NaZnP (space group P4/nmm) by r2SCAN+rVV10 (remark: without LO-TO splitting) → highest Γ-point phonon frequency 305 cm-1
Nb5VN10 (space group Cm) by r2SCAN → total magnetic moment per atom 0.00 Bohr magnetons per atom
Li3Cu3V2O8 (space group Pm) by DD-r2SCANH with spin-orbit coupling → calculated band gap 2.68 eV
YAlN2 (space group P4/nmm) by HSE06 → E_form -1.40 eV/atom
Na₂Se (space group Pnma) by r2SCAN → total magnetic moment per atom 0.00 Bohr magnetons per atom
NH₄FeS₂ (space group C2/m) by r2SCAN+rVV10 → calculated direct band gap 1.41 eV
half-Heusler VRuSb by r2SCAN → volume 18.1 A^3/atom
LuOCl (space group R-3m) by HSE06 → calculated direct band gap 6.35 eV
Be₄AlPS₄ (space group Imm2) by PBE → total magnetic moment per atom 0.00 Bohr magnetons per atom
Al(N₃)₃ (space group R3̄) by r2SCAN → volume 20.2 A^3/atom
Y₃Mg₄Ga₄ (space group Immm) by PBE → density 4.39 g/cm^3, decomposition energy ΔEd (compound minus competing phases) 22 meV per atom, cohesive energy 3.08 eV/atom, DOS at EF 0.32 per eV per atom
LiV₄O₅ (space group I4/m) by r2SCAN+U → volume 9.5 A^3/atom
NiRuF₆ (space group R3̄) by PBE → maximum magnetic moment on an individual atom 1.59 Bohr magnetons, saturation magnetic polarisation Js 0.00 T, energy of the lowest non-ferromagnetic order relative to the ferromagnetic state -6 meV per magnetic atom
C2F (space group P-3m1) by r2SCAN+rVV10 → density 3.33 g/cm^3, cohesive energy 6.06 eV/atom
CrPaTcO6 (space group P312) by r2SCAN+U → E_form -2.78 eV/atom
K₂AuAs (space group Cmcm) by r2SCAN → E_form -0.63 eV/atom